Simulation summary

amorphous C40Si40N20 at 2.852 g/cm³ / r2SCAN with HSE06's shift (remark: a learned potential made the glass; this method failed a lab check: refractive index) / RI at 633 nm: 2.724